{"formula": "monoclinic SnSr5Se6", "sg": "C2/m, no. 12", "case": "(010) surface plane, 13.1 Å thick film", "xc": "r2SCAN", "calculated E_gap [eV]": 2.1}
{"formula": "monoclinic Au8CuTi", "sg": "C2/m, no. 12", "xc": "LDA", "calculated E_gap [eV]": 0.0}
{"formula": "monoclinic Cr2CoSe4", "sg": "C2/m, no. 12", "case": "(001) surface plane, 16.3 Å thick film", "xc": "HISS", "calculated E_gap [eV]": 0.0}
{"formula": "tetragonal Al3NiPtRu", "sg": "P4mm, no. 99", "xc": "HISS", "calculated E_gap [eV]": 0.0}
{"formula": "Cu3Pd3Cr", "case": "thin film exposing the (0001) face, ≈11-Å-thick layer with the outermost Cr substituted by Mn, indices in the ordered crystal's lattice basis", "xc": "HISS", "calculated E_gap [eV]": 0.0}
{"formula": "tetragonal Ti2Ge", "sg": "I4/mmm, no. 139", "case": "(001) surface plane, 21.4 Å thick film", "xc": "r2SCAN", "calculated E_gap [eV]": 0.0}
{"formula": "cubic YPo", "sg": "Fm-3m, no. 225", "case": "(001) surface plane, 6.2 Å thick film", "xc": "HISS", "calculated E_gap [eV]": 0.0}
{"formula": "rhombohedral Ni2Co2Fe3", "sg": "R3m, no. 160", "xc": "r2SCAN", "calculated E_gap [eV]": 0.0}
{"formula": "SrZn3", "sg": "Pmmn", "xc": "HISS", "calculated E_gap [eV]": 0.0}
{"formula": "monoclinic Ag3Au2Pd2", "sg": "C2/m, no. 12", "xc": "r2SCAN+SOC", "calculated E_gap [eV]": 0.0}
{"formula": "RuPd3Ni2", "sg": "P2/m", "xc": "HSE12", "calculated E_gap [eV]": 0.0}
{"formula": "monoclinic Ga8N2As3PSb2", "sg": "C2, no. 5", "xc": "r2SCAN", "calculated E_gap [eV]": 0.7}
{"formula": "Ca4N2BrI", "sg": "R-3m", "case": "(11-20) surface, 3.7 Å film", "xc": "r2SCAN+rVV10+SOC", "calculated E_gap [eV]": 1.6}
{"formula": "tetragonal AlP", "sg": "P42/mnm, no. 136", "case": "(001) surface plane, 7.8 Å thick film", "xc": "rSCAN", "calculated E_gap [eV]": 2.4, "measured": "bulk AlP (F-43m): band gap = 2.49 eV (300 K, indirect)"}
{"formula": "orthorhombic NiHf2C", "sg": "Cmcm, no. 63", "case": "(001) surface plane, 10.1 Å thick film", "xc": "BLYP", "calculated E_gap [eV]": 0.0}
{"formula": "IrNiCu4", "sg": "P4/mmm", "case": "(110) surface, 9.2 Å film", "xc": "HSE03", "calculated E_gap [eV]": 0.0}